First-principles data

crystal & space group & method & computed energy band gap [eV] & measured \\
\hline
NiSi (nickel monosilicide) & C2, No. 5 & LAK & 0.00 & NiSi (Pnma): band gap 0 eV (metallic, no gap) \\